First-principles data

GaB5N3As3 in P3m1, #156, at 4.5 gigapascals
functional: GFN1-xTB (tight binding)
mean atomic volume: 10.5 Å3/atom

W2Mn3Si in P63/mmc, #194, ferromagnetic order
functional: AM05
mean atomic volume: 12.2 Å3/atom